Formula; Space group; Case; Method; Remark; Result
diamond cubic silicon; No. 227; tellurium-oxygen pair (Te_Si–O_i), charge +2, C1 but nearly Cs symmetry, local vibrational mode: the 2nd highest of 2, mostly of atoms other than the defect's O; RPBE at r²SCAN's lattice; -; harmonic frequency calculated in the 64-atom host supercell with one k-point 621 cm⁻¹
α-cristobalite SiO2(101) with 4.9 single silanols per nm²; -; "band of the scissor of CH2 bonded to two C (mixed with the antisymmetric deformation of CH3 bonded to C; one mode per cell) at the reacting site after the step O-H* + Si(nPr)Cl3 → O-Si(nPr)Cl2* + HCl, 1.6 nm² cell"; DFT (PBEsol); "such values missed their lab check in r2SCAN+rVV10; the product may have lower forms"; harmonic vibrational wavenumber ν̃ 1410 cm⁻¹